r²SCAN run on perovskite SrHfS3(001) surface finished: surface energy σ = 0.67 J/m²
r²SCAN run on rock-salt MgSe [Fm-3m], (100) surface finished: surface energy σ = 0.40 J/m²
r²SCAN run on beta-K2SO4(010) surface finished: surface energy σ = 0.35 J/m²
r²SCAN run on Ti4O [Pmmm], (100) surface finished: surface energy σ = 1.93 J/m²